formula, case, method, remark, Bader charge of the Cu atom [e], total Bader charge of the ligands [e], outward displacement of the Cu atom [Å], length of the Cu atom's shortest bond to the surface [Å], number of the Cu atom's remaining bonds to the surface
CuCl (110), "top Cu atom (originally bonded to 3 Cl) carrying 1 Me2amd (the surface has 1 Cl fewer; Me2amd = N,N'-dimethylacetamidinate), lateral cell area of 1.60 nm²", r2SCAN+rVV10, "the whole slab distorted, so it may not be the real surface", 0.56, -0.40, -0.02, 2.16, 1